DFT results

Compound; Symmetry; System; Theory; Hole mass (harmonic mean over directions) [m_e]
ScGe2SbSe5; P3m1; 2D sheet, 1 monolayer; DFT-LDA; 0.261